1. Pa2H2SeS in P-3m1: DFT-r2SCAN optical absorption per unit volume of a small spherical particle in water between 400 and 700 nm 21 μm²/μm³, optical absorption per unit volume of a small spherical particle in water between 700 and 1350 nm 9.0 μm²/μm³
2. EuRhTeO6 in P-31c: DFT-r2SCAN shortest Te–O bond length 1.94 angstrom, shortest Rh–O bond length 2.02 angstrom, shortest Eu–O bond length 2.38 angstrom
3. Mg3Ag2Zn2Ga4 in P-3m1: DFT-r2SCAN Ag 4d contribution to N(EF) in states per eV per Ag atom 0.058, Zn 3d contribution to N(EF) in states per eV per Zn atom 0.010, Ga 4s contribution to N(EF) in states per eV per Ga atom 0.056, Ga 4p contribution to N(EF) in states per eV per Ga atom 0.54
4. C4H9NO4S in Pc: DFT-HSE06 calculated energy gap 5.45 eV
5. CuGaAl2 in P4/mmm: DFT-r2SCAN real part of the dielectric function at 633 nm -39, absorptive part ε2 of the complex permittivity for 633 nm light 33
6. Cs2KVF6 in R-3m: r2SCAN+U density of states effective mass for electrons 16 m_e, Nc at 300 K 1.7e+21 cm^-3, energy separation to the next conduction band of the same spin 2.13 eV, spin splitting between the conduction band edges 1.22 eV, density of states effective mass of holes 26 m_e, effective density of states at the valence band edge at 300 K 3.4e+21 cm^-3
7. Ca4Al6WO16 in I-43m: DFT-r2SCAN conduction-band effective mass 0.58 m_e
8. AcPd4H6 in P1: DFT-r2SCAN optical absorption per unit volume of a small spherical particle in water between 400 and 700 nm 18 μm²/μm³, optical absorption per unit volume of a small spherical particle in water between 700 and 1350 nm 8.5 μm²/μm³
9. Ni2Rh2AsP in P4mm: DFT-r2SCAN electron occupation of the 4p subshell per arsenic atom 3.6, arsenic 4p band centre (filled states only, Fermi level at zero) -5.64 eV, electron occupation of the 3p subshell per phosphorus atom 3.5, phosphorus 3p band centre (filled states only, Fermi level at zero) -5.98 eV
10. calcium thiocyanate in C2/c: DFT-r2SCAN magnitude of the S quadrupole coupling constant 35.0 MHz, highest S NQR frequency 17.5 MHz
11. CsRbAuAs in P21/m: r2SCAN+rVV10 electron occupation of the 4s subshell per arsenic atom 1.8, occupied As 4s band center relative to the valence band maximum -10.03 eV, electron occupation of the 4p subshell per arsenic atom 4.4, occupied As 4p band center relative to the valence band maximum -1.66 eV
12. Ce2Te4O11 in C2/c: r2SCAN+U magnetic moment on the cerium atom 0.94 μB